r²SCAN run on CaZn2As2 (space group P-3m1), at 4 GPa finished: hole effective mass (harmonic mean over directions) = 0.186 mₑ
PBEsol run on Ga3Sb2As (space group I-4m2) (remark: without LO-TO splitting) finished: ω_max(Γ) = 237 1/cm
AM05 run on TiSnS4 (space group I-4) finished: hole effective mass (harmonic mean over directions) = 0.884 mₑ
r²SCAN run on HfZr2N3 (space group P-3m1) finished: electron-phonon resistivity at 300 K = 17.2 micro-ohm cm